Calculated properties

Formula	Space group	Functional	Remark	net spin moment [μ_B/atom]
SrPt2Cd4	P42/mnm	DFT (r2SCAN)	-	0.00
MgCd2MnTe4	I-42m	r2SCAN+rVV10	-	0.00
Th2TlSb	No. 166	DFT (LDA)	-	0.00
Hf2Al3	No. 43	DFT (r2SCAN)	-	0.00
HgI2	No. 33	r2SCAN+D4	-	0.00
TiGeTe	No. 129	DFT (r2SCAN)	-	0.00
Ca2PdTiO6	No. 11	DFT (r2SCAN)	-	0.00
LaGaAlH	No. 156	DFT (r2SCAN)	-	0.00
CaNiAs	No. 194	DFT (r2SCAN)	the magnetic order is undecided	0.07
YPt2B	No. 180	DFT (r2SCAN)	-	0.00
Ru3B	No. 187	DFT (r2SCAN)	-	0.00
Sr5Ag6Te2	No. 166	r2SCAN+rVV10	-	0.00
KSb4F13	I4/m	r2SCAN+D3	-	0.00
SrAl2As2	No. 166	DFT (r2SCAN)	-	0.00
DyReB2	Pnma	DFT (r2SCAN)	4f moments left out	0.00
K3TlF4	No. 160	DFT (r2SCAN)	-	0.00
SrSn2P2	No. 166	HSE06+D3	-	0.00
TlCa2SbTe4	P21/m	r2SCAN+rVV10	-	0.00
LiSrBr3	No. 194	DFT (r2SCAN)	-	0.00
Pt3SbP	No. 99	DFT (r2SCAN)	-	0.00
SrCuScS3	No. 63	DFT (r2SCAN)	-	0.00
antiperovskite La3SnN	-	DFT (r2SCAN)	-	0.00
Nb2CO7	Amm2	DFT (r2SCAN)	-	0.00
Na3Al3(BO3)4	No. 220	DFT (r2SCAN)	-	0.00